Task: estimate the r2SCAN+rVV10 result for potassium bismuth chloride (KBi2Cl7) in P-1, No. 2.
Answer: electric field gradient V_zz at K -0.56 ×10²¹ V/m², electric field gradient asymmetry η at the potassium nucleus 0.58, magnitude of the K quadrupole coupling constant 0.818 MHz and highest NQR transition frequency for K 0.431 MHz

Q: What does r²SCAN give for BaPd4In2Sn intermetallic in R-3m, No. 166?
A: The interband contribution to ε_2 at 0.5 eV is 60, the interband contribution to ε_2 at 0.75 eV is 27, the interband contribution to ε_2 at 1 eV is 20, the interband contribution to ε_2 at 1.25 eV is 18, the interband contribution to ε_2 at 1.5 eV is 13 and the interband contribution to ε_2 at 2 eV is 9.0.

Q: What does r²SCAN give for NiPdSn intermetallic in P21/m, No. 11?
A: The Fermi-level DOS projected onto Ni 3d orbitals (per eV per Ni atom) is 0.62, the Fermi-level DOS projected onto Pd 4d orbitals (per eV per Pd atom) is 0.16, the Fermi-level DOS projected onto Sn 5s orbitals (per eV per Sn atom) is 0.074 and the Fermi-level DOS projected onto Sn 5p orbitals (per eV per Sn atom) is 0.31.

Task: estimate the r²SCAN result for KAgPdF6 in P312.
Answer: electron effective mass for density of states calculations 13 m0, effective density of states for electrons at T = 300 K 1.2e+21 cm^-3, energy separation to the next conduction band 0.05 eV, m*_DOS,h 47 m0, effective DOS N_v (T = 300 K) 8.1e+21 cm^-3 and valence-band separation E_v1 − E_v2 0.00 eV

Q: What does r2SCAN+rVV10 give for C11H8N3NiS4 in P-1?
A: The hole mass 13° off the ab-plane normal is 7.7 m0 and the hole eff. mass (15° from a) is 26 m0.

Task: estimate the r²SCAN result for La2AgGa in Fm-3m.
Answer: stiffness coefficient c11 70.3 GPa, stiffness coefficient c12 45.6 GPa and stiffness coefficient c44 24.6 GPa

Task: estimate the r²SCAN result for lanthanum nickel silicide (LaNi9Si3) in C2/m, No. 12.
Answer: lanthanum 5d occupation number per atom 2.6, lanthanum 5d band centre (filled states only, Fermi level at zero) -3.29 eV, lanthanum 4f occupation number per atom 0.3, lanthanum 4f band centre (filled states only, Fermi level at zero) -2.09 eV, nickel 3d occupation number per atom 8.9 and nickel 3d band centre (filled states only, Fermi level at zero) -2.03 eV

Task: estimate the r²SCAN result for Y2Zn17 in R-3m.
Answer: ε_1 at 633 nm 0.75 and imaginary relative permittivity (2nk) at 633 nm 29

Task: estimate the r2SCAN+rVV10 result for GdSI in Pmmn.
Answer: unsigned on-site spin magnetic moment (Gd, w/ SOC) 6.94 μ_B

Q: What does r2SCAN+rVV10 give for manganese platinum telluride (Mn3PtTe8) in R-3m, No. 166?
A: The average Bader volume of Mn is 12.3 Å3, the average Bader volume of Pt is 20.0 Å3 and the average Bader volume of Te is 33.4 Å3.

Q: What does r²SCAN give for magnesium zinc indium fluoride (MgZnIn2F6) in Fm-3m, No. 225?
A: The band gap pressure coefficient is -20.3 meV/GPa, the calculated derivative of the band gap with respect to ln V is 1.66 eV, the calculated volume deformation potential of the minimum direct band gap is 1.66 eV and the K is 81.6 GPa.

Q: What does r2SCAN+U give for PbCu2(SeO3)3 in P-1?
A: The average Bader volume of Pb is 22.5 Å3, the average Bader volume of Cu is 10.4 Å3, the average Bader volume of Se is 15.1 Å3 and the average Bader volume of O is 14.0 Å3.

Q: What does r²SCAN give for RhPdAgSn intermetallic in F-43m, No. 216?
A: The L* (CIELAB colour) is 75, the redness (a*) is 1, the CIELAB b* is 5 and the C* (CIELAB color) is 5.

Task: estimate the r²SCAN result for La5Cu4P4O4Cl2 in I4/mmm, No. 139.
Answer: volume 18 Å3/atom

Q: What does r2SCAN+rVV10 shifted to the HSE06 gap give for Ba2GeO2Te2 in P21/m, No. 11?
A: The calculated E_onset − E_g is 0.78 eV, the direct absorption onset at α = 10 μm⁻¹ is 2.70 eV, the α_direct at λ = 589 nm is 0.014 per μm and the η_max of an ideal 0.5 μm thick solar cell (direct transitions only) is 10.5 %.

Q: What does r2SCAN+U shifted to the HSE06 gap give for RbFe3(SeO4)2(OH)6 in R-3m, No. 166?
A: The n_o(589 nm) is 1.87 and the refractive index n in the crystallographic c direction at λ = 589 nm is 1.82.